crystal & space group & case & theory & work function [eV] \\
\hline
Ir3Se8 & R-3 & (11-20) surface, ending in IrSe2 over Se & r2SCAN & 5.16 \\
Fe7Si & I4/mmm & (110) surface, ending in 4 Fe over Fe3Si & r2SCAN & 3.81 \\
Cu3SiO4 & I-42m & (114) surface, ending in half a plane of Cu over CuSiO & r2SCAN & 5.18 \\
ScAu3 & Pmmn & (010) surface, ending in ScAu over 2 Au & r2SCAN & 3.30 \\